First-principles data

## an As vacancy near the interface of Al2O3 on cation-terminated In0.5Ga0.5As(001), 4.9 Å into the In0.5Ga0.5As from interface 1, the upper cation-terminated (001) face of In0.5Ga0.5As against Al2O3
hybrid DFT (HSE06) results
remark: one site in one model; a metastable level; this method missed its lab check
ε(+3/+2) − E_VBM, In0.5Ga0.5As: 0.03 eV